crystal & space group & system & theory & remark & result \\
\hline
cubic RuSi & Pm-3m & vacancy-assisted beryllium migration, Ru sublattice, paired with V_Ru, rich limits at the elemental references or the onset of spontaneous vacancy formation, other compounds not considered & RPBE on r2SCAN geometries & the same calculation in r2SCAN missed its lab check; an upper bound; diffusion in real samples may be far faster & activation energy of diffusion with equilibrium vacancies (Ru-rich) 4.00 eV; activation energy of diffusion with equilibrium vacancies (Si-rich) 3.53 eV \\
TiN(100) (clean surface) & - & Al atom (in AlCl2; bonded to 2 Cl, and to N and Ti of the surface) of the adsorbed product of the step AlCl3 → AlCl2* + Cl*, surface coverage 0.86 nm⁻² & RPBE ΔSCF on r2SCAN+rVV10 geometries & its lab check passed, but had no case like this; its calibration, in a metal, may not carry over; the product may have lower forms & core-level Al 2p3/2 binding energy (from the Fermi level, calibrated to one measured line) 73.46 eV \\
TiO2 & P42/mnm & rutile-type structure, in tension along [100], other stresses relaxed & r2SCAN meta-GGA & past the first instability in r2SCAN & distance between the Ti-O neighbours that the load stretches most (at 32.5% tensile strain) 2.418 Å; distance between the Ti-O neighbours that the load stretches most (at 35% tensile strain) 2.468 Å \\
gaseous Co(CO)(NO)(py) & - & name: carbonyl(nitrosyl)(pyridine)cobalt & ωB97M-V without VV10//ωB97X-D3(BJ) & not checked against measurements; spin-contaminated & mean static electronic polarizability 18.8 Å³ \\
O vacancy close to the Ge(001)/HfO2 interface & - & 0.4 Å into the amorphous HfO2 from interface 1, the upper (001) face of Ge against HfO2, total charge 0, reaction: the O vacancy + H2 → 2 H on its cations & r2SCAN+rVV10 & one path at one site in one model; the bonds that change differ from those named; not checked against measurements & forward barrier 1.31 eV; reverse barrier 1.79 eV; reaction energy (final less initial state) -0.47 eV \\
Si vacancy with 4 N in place of 4 C beside it near the interface of nitrided SiO2 on the polar faces of 4H-SiC & - & interface 1 of nitrided SiO2 on Si-face 4H-SiC (0001), 3.2 Å into the 4H-SiC & HISS & one site in one model; the same calculation in HSE06 missed its lab check & transition level above valence band of 4H-SiC (+2/0) 1.00 eV \\
reaction MoCp(CO)2(NO)* → MoCp(CO)(NO)* + CO* on Mo(110) precovered with 4.6 NH per nm² & - & 1.75 nm² surface supercell & harmonic transition-state theory on RPBE//rev-vdW-DF2 & an adsorbed state may be short-lived; may be too fast, as any rise to the separated fragments isn't counted & log10 of the forward rate constant in s⁻¹ (200 °C) 8.4; log10 of the forward rate constant in s⁻¹ (300 °C) 9.2; log10 of the forward rate constant in s⁻¹ (400 °C) 9.8 \\
CH3CH(CH3)OH* → CH3CH(CH3)O* + H* on Ru(0001) at a DMBD precoverage of 1.3 nm⁻² & - & 1.59 nm² cell, dmbd: 2,3-dimethylbutadiene & optB88-vdW//rev-vdW-DF2 & the same calculation in rev-vdW-DF2 missed its lab check on clean surfaces' barriers; the clean surface's cell may differ in width & energy of the transition state less that on the clean surface, both relative to the gas -0.15 eV \\
orthorhombic IrSi & Pnma & vacancy-assisted sodium migration, Si-substitutional, in a pair with V_Si, axes chosen so that c > a > b & r2SCAN meta-GGA & - & Bader charge of Na (at the transition state) 0.75 e; magnetic moment of Na (at the transition state) 0 μB; relaxation volume (at the transition state) 4.9 Å³; shortest Na-Si distance (at the transition state) 2.51 Å; shortest Na-Ir distance (at the transition state) 2.52 Å \\
the reaction TaBr* → Ta* + Br* on Si-terminated TaSi2(10-12) precovered with 3.9 Cl per nm² & - & 1.53 nm² cell & RPBE//rev-vdW-DF2 & this method puts whole depositions too far uphill; the layer rearranges into a higher form than its reference, and a lower one may exist; an adsorbed state may be short-lived & reaction energy (each species adsorbed separately) 1.59 eV \\
monoclinic Al7BN8 & Cm & Ar_i defect, ordered alloy, at the chemical-potential limit that minimizes the defect formation energy, μ_Ar = 0 eV referenced to the element & r2SCAN with HSE06 band edges & a lower state may be missing; an unsure finite-size correction; not checked against measurements & formation energy with Fermi level at valence band top (charge +4) 1.84 eV \\
bare (10-10)-oriented AlN surface & - & ordered monolayer of the thiol C11H24S (R-SH → RS* + H*, R = undecyl, H* on a surface anion), 2.59 molecules per square nanometre, with 2 in the computational cell & rev-vdW-DF2 & this kind of calculation missed its lab check & monolayer thickness (from the uncoated surface's top atom to the molecules', not counting H) 8.3 Å \\
Ir(CH2CHCH2)3 adsorbed on Ir(111) precovered with 5.6 CO per nm² & - & 1.61 nm² cell & rev-vdW-DF2 & - & shortest bond from adsorbate C to surface Ir 2.17 Å; longest Ir-C bond length within the adsorbate 2.24 Å; longest C-C bond length within the adsorbate 1.47 Å \\
amorphous In-Ga-Zn oxide (In:Ga:Zn = 1:2:1) & - & In atom (bonded to 6 O; 3.84 Å from the defect) at an O vacancy with one H 3.9 Å away (charge -1; as H on metal; the missing O was bonded to 1 In, 2 Ga and 1 Zn; the metals nearest to the vacant site are Ga at 1.8 Å, In at 2.0 Å, In at 2.2 Å, Zn at 2.5 Å and In at 3.2 Å) & r2SCAN meta-GGA & such values missed their lab check, which had only other elements; a learned potential made the glass; the structure isn't a minimum in HSE06; metals trap two of the electrons, and in HSE06 such forms are almost never as stable as charge +1 & quadrupole coupling C_Q of ¹¹⁵In 126 MHz; field-gradient asymmetry η 0.49 \\
thermal ALD of Pt on Pt(111) using Pt(CH2CHCH2)2 and CH3OH & - & doses: 10 Pa for 2 s then 100 Pa for 10 s, with 5 s purges & a mean-field microkinetic model on RPBE//rev-vdW-DF2 (worse than guessing on published processes) & this model missed its lab check; the precursor already loosens a ligand as it lands; the model has no sink for the precursor's carbon, so any that stays limits growth; no growth of Pt, with solid C favoured; that may be false, as this functional puts deposition too far uphill & net Pt growth per cycle (100 °C) 0.00 atoms/nm² \\
oxygen vacancy near the SiO2/GaN(1-100) interface & - & 0.7 Å from interface 1 on the amorphous SiO2 side & TASK & one site in one model; shallow levels aren't counted & stable charge with the Fermi level at the VBM of GaN 1 e; stable charge with the Fermi level at the CBM of GaN 0.00 e \\
Ge & Fd-3m & ordered alloy with zinc at a site fraction x = 1/16 on the germanium sublattice, neutral Ge15Zn supercell, space group F-43m, uniaxial tension along [111], all other stress components relaxed & r2SCAN meta-GGA & - & transverse strain (along [1-10], at 1% tensile strain) -0.2 %; transverse strain (along [1-10], at 2.5% tensile strain) -0.6 %; transverse strain (along [1-10], at 5% tensile strain) -1.1 %; transverse strain (along [1-10], at 7.5% tensile strain) -1.5 %; transverse strain (along [1-10], at 10% tensile strain) -1.8 %; transverse strain (along [1-10], at 12.5% tensile strain) -2.1 % \\
the reaction Mo(CO)6* → Mo(CO)5* + CO* on Mo/Si-terminated tetragonal MoSi2(110) & - & - & rev-vdW-DF2 & this method missed its lab check; DFT didn't follow the whole path; the saddle is mainly another motion than the bond's breaking & activation barrier from the adsorbed reactant 0.30 eV; energy of the transition state relative to the gas-phase reactant -0.85 eV \\
amorphous HfO2 bearing 6.7 OH groups per square nanometer & - & F atom (bonded to Ta, and to Hf of the surface; F-Ta 2.05 Å, F-surface Hf 2.15 Å) of intact adsorbed TaF5, surface coverage 0.84 nm⁻² & r2SCAN+rVV10 & one small patch, and a learned potential made the glass & height above the adsorbate-free surface's top heavy atom -1.2 Å \\
ZrAl & Cmcm & interstitial C next to a vacancy of Zr, in a hole beside the vacant site & PBEsol + defect scattering theory & not checked against measurements & residual resistivity in the dilute limit (averaged over directions) 50.0 μΩ cm per at.% \\
the gas-phase ligand exchange HfCl4 + SiF4 → HfCl3F + SiClF3 & - & - & r2SCAN-D4//ωB97X-D3(BJ) & not checked against measurements; part of the path wasn't followed, so the barrier may be higher & transition-state enthalpy at 298 K (relative to the separated reactants, singlet path) 60.3 kJ/mol \\
CuInP2S6-type monolayer of CuYP2S6 & - & relaxed from a polar starting point, upward polarization & r2SCAN+rVV10 & another form is lower than the polar one & lattice constant 6.200 Å \\
amorphous In-Ga-Zn oxide (In:Ga:Zn = 1:1:4) & - & Ga atom (bonded to 4 O; 3.98 Å from the defect) at an O vacancy (charge +2; the missing O was bonded to 1 In and 3 Zn; nearest metals Zn at 1.8 Å, Zn at 2.0 Å, Zn at 2.2 Å, In at 2.4 Å and Ga at 3.5 Å) & HSE06 on r2SCAN geometries & such values missed their lab check; a learned potential made the glass & quadrupole coupling C_Q of ⁷¹Ga -12.6 MHz \\
[Ru(C6H5N3)(H2O)5]³⁺ + C6H5N3 ⇌ [Ru(C6H5N3)2(H2O)4]³⁺ + H2O in water & - & ligand, in any protonation state: benzotriazole & ωB97M-V/SMD//B3LYP-D4 with no outer waters & this method missed its lab check; the method's mean absolute error on like measurements is 9.3 log units & log10 of the binding constant at 25 °C 7.0; standard Gibbs energy of reaction at 25 °C -39.8 kJ/mol \\